Computed values

HSE06 gives a neutral In vacancy defect (Vac$_{In}$) (next to 1 As and 3 P) in AsIn$_2$P in R3m (periodic cell with 28 atoms) a calculated width of the largest electronic gap close to E$_F$ of 0.395 eV, a calculated energy of the lowest unoccupied state relative to the highest occupied state of 0.110 eV and a maximum spin magnetic moment on a single atom of 0.187 Bohr magnetons.
PBE+D3(BJ) gives a two-dimensional crystal of HfSe$_2$Te$_2$Zr in Pm (2-layer stack) a cleavage energy of 0.49 J m⁻².